Simulation summary

Compound	Space group	Case	Functional	Result	observed
V15Mg7LiAsO32	Cm	-	DFT-HSE06	density 4.28 g/cm³; energy above competing phases 30 meV/atom	-
Hf2C	R-3m	-	r2SCAN+D4	density 12.56 g/cm³; energy above competing phases 41 meV/atom; states at Fermi level 0.65 per eV per atom	-
Ta2Te3	R-3m	-	DFT-r2SCAN	density 9.52 g/cm³; energy above competing phases 249 meV/atom; cohesive energy 4.72 eV/atom	-
Sc9Co4Ga2Si	P4/mmm	-	DFT-r2SCAN	density 4.72 g/cm³; energy above competing phases 70 meV/atom; cohesive energy 4.52 eV/atom; states at Fermi level 0.47 per eV per atom	-
Co3MnSi4	R3	-	DFT-r2SCAN	density 6.62 g/cm³; energy above competing phases 32 meV/atom; cohesive energy 4.93 eV/atom; states at Fermi level 0.07 per eV per atom	-
Ta13S2	I4/mmm	-	DFT-r2SCAN	density 14.97 g/cm³; cohesive energy 7.57 eV/atom; states at Fermi level 0.872 per eV per atom	-
Yb4Mg2Sb2S3	P-3m1	-	r2SCAN+rVV10	density 6.80 g/cm³; energy above competing phases 131 meV/atom; cohesive energy 4.11 eV/atom	-
Na2PdPtCuAg	P21/m	-	DFT-r2SCAN	density 8.15 g/cm³; energy above competing phases 36 meV/atom; cohesive energy 3.29 eV/atom; states at Fermi level 0.30 per eV per atom	-
Sc2TeSe2	C2	-	r2SCAN+rVV10	density 4.86 g/cm³; energy above competing phases 18 meV/atom; cohesive energy 5.05 eV/atom	-
BiHg2K12Te5	R-3m	-	r2SCAN+rVV10	density 3.42 g/cm³; energy above competing phases 18 meV/atom; cohesive energy 2.36 eV/atom	-
Be2SrAs2	I4/mmm	-	DFT-r2SCAN	density 4.58 g/cm³; energy above competing phases -90 meV/atom; cohesive energy 3.77 eV/atom	-
AlGa2FeMn2	P4/nmm	-	DFT-r2SCAN	density 6.73 g/cm³; energy above competing phases 16 meV/atom; cohesive energy 3.62 eV/atom; states at Fermi level 0.56 per eV per atom	-
HgW3TaTi	P4/nmm	-	DFT-r2SCAN	density 15.89 g/cm³; energy above competing phases 43 meV/atom; cohesive energy 6.23 eV/atom; states at Fermi level 0.48 per eV per atom	-
SnCu12Si5O18	P1	NSP calculation	B3LYP	density 4.35 g/cm³	-
Fe5Pt4Au	P4/m	-	DFT-r2SCAN	density 14.80 g/cm³; energy above competing phases 26 meV/atom; cohesive energy 5.20 eV/atom; states at Fermi level 0.55 per eV per atom	-
molybdenum trifluoride	Pm-3m	-	r2SCAN+U+rVV10	density 3.68 g/cm³; energy above competing phases 51 meV/atom	MoF3 (VF3 type, rhombohedral, R-3c): density = 4.64 g/cm³ (powder, directly observed density, not X-ray)
Mn2GeSi4O12	P1	-	r2SCAN+U+rVV10	density 3.59 g/cm³; energy above competing phases 65 meV/atom	-
Ni3SiTe5	P31m	-	DFT (LDA)	density 7.55 g/cm³; energy above competing phases 123 meV/atom; states at Fermi level 0.53 per eV per atom	-
MoZnTeO6	P2_12_12	-	r2SCAN+D4	density 5.38 g/cm³; energy above competing phases 7 meV/atom	density = 5.412 g/cm³ (orthorhombic, from X-ray cell)
InLaTeO6	P-31c	-	DFT-r2SCAN	density 6.11 g/cm³; energy above competing phases 11 meV/atom; cohesive energy 5.00 eV/atom	-
NaCaMgZrCo3Si3	P4mm	-	r2SCAN+rVV10	density 4.05 g/cm³; energy above competing phases 32 meV/atom; cohesive energy 4.57 eV/atom; states at Fermi level 0.47 per eV per atom	-
Al2InScO6	P2_1/m	-	DFT-r2SCAN	density 4.47 g/cm³; energy above competing phases 35 meV/atom; cohesive energy 6.10 eV/atom	-
Heusler Co2MnTi	Fm-3m	-	DFT-r2SCAN	density 7.33 g/cm³; energy above competing phases -27 meV/atom; cohesive energy 4.70 eV/atom; states at Fermi level 0.36 per eV per atom	-
MoBSb	C2/m	-	DFT-r2SCAN	density 7.32 g/cm³; cohesive energy 4.91 eV/atom; states at Fermi level 0.64 per eV per atom	-